DFT results

Task: estimate the r2SCAN+rVV10 result for MnIn30SiAs32 (space group P-43m).
Answer: E_f -0.3 eV per atom

Q: What does HSE06 give for cubic Bi12RuO20 (space group I23)?
A: The theoretical direct gap E_g^dir is 2.08 eV.

Task: estimate the PBEsol result for the (001) surface of CaIrSi (space group P4/nmm).
Answer: surface formation energy 0.5 J m⁻²

Q: What does r2SCAN+rVV10 give for La4Si2PO8Cl (space group P21/m)?
A: The E_f is -3.3 eV per atom.

Q: What does evGW0 give for rhombohedral Mg18GeSe6S13 (space group R-3)?
A: The theoretical bandgap energy is 3.6 eV.

Q: What does r2SCAN give for orthorhombic Ba3SrAg8Si4S16 (space group F222)?
A: The electronic contribution to the dielectric constant from r2SCAN is 5.76.

Q: What does r2SCAN+rVV10 give for the (021) face of triclinic La31YCTe23 (space group P1)?
A: The surface formation energy is 0.9 J m⁻².

Q: What does HSE06 give for monoclinic KBa5BiZn3Ge5O19(O2) (space group P21)?
A: The theoretical bandgap energy is 4.3 eV.

Task: estimate the r2SCAN+U result for triclinic NiSnF4 (space group P-1).
Answer: magnetic moment per atom 0.0 Bohr magnetons per atom

Q: What does r2SCAN give for tetragonal Ti2CN (space group I41/amd)?
A: The density is 5.16 g/cc, the energy above the convex hull of competing phases is -7 meV/atom, the cohesive energy per atom is 6.95 eV per atom and the electronic DOS g(E_F) is 0.31 per eV per atom.

Task: estimate the r2SCAN result for rhombohedral Ac3AsSe3 (space group R3c).
Answer: volume 30 Å³/atom

Task: estimate the r2SCAN result for Rb2Ba3Mo3Re2O20 (space group I41/a).
Answer: E_f -2.5 eV per atom

Q: What does r2SCAN give for triclinic TiV47Ga15BC16 (space group P1)?
A: The E_f is -0.5 eV per atom.

Task: estimate the r2SCAN+rVV10 result for monoclinic Cs2GaPaSe5 (space group C2/m).
Answer: theoretical bandgap energy 0.8 eV

Task: estimate the r2SCAN result for the (0001) face of rhombohedral ScTlB (space group R-3m).
Answer: work function φ 4.4 eV

Q: What does r2SCAN give for the (011) face of orthorhombic CrNi14Si (space group Pmmm) (remark: on the CrNi7 side of (011), next to Cr and Ni)?
A: The energy of dissociatively adsorbed NH3 with adjacent fragments, using the r²SCAN functional is -1.46 eV.

Task: estimate the derived from HSE06, and from the study of doping limits (r2SCAN+rVV10, against HSE06's band edges) result for monoclinic Na4P2Se6 (space group C2/m).
Answer: energy difference between the n-type and p-type doping limits 1.53 eV

Q: What does r2SCAN give for the (10-10) face of trigonal Mg12Cu2Zn7 (space group P-3)?
A: The surface formation energy is 0.8 J m⁻².

Task: estimate the r2SCAN result for cubic NiInSb (space group F-43m).
Answer: density 8.14 g/cc, energy above the convex hull of competing phases 63 meV/atom, cohesive energy per atom 3.37 eV per atom and electronic DOS g(E_F) 0.34 per eV per atom

Q: What does r2SCANh give for trigonal ZnPa2O6 (space group P-31m)?
A: The magnetic moment per atom is 0.0 Bohr magnetons per atom.

Task: estimate the r2SCAN result for orthorhombic La3Rh3Si2 (space group Pnma).
Answer: magnetic moment per atom 0.0 Bohr magnetons per atom

Task: estimate the r2SCAN+U result for hexagonal CuBe4CoO6 (space group P63/mmc).
Answer: density 4.51 g/cc and energy above the convex hull of competing phases 18 meV/atom

Q: What does PBEsol give for monoclinic Ti7W2C6Sb2 (space group C2/m)?
A: The magnetic moment per atom is 0.0 Bohr magnetons per atom.

Q: What does r2SCAN give for orthorhombic Ba2Cu5Si2 (space group Cmcm)?
A: The volume is 22 Å³/atom.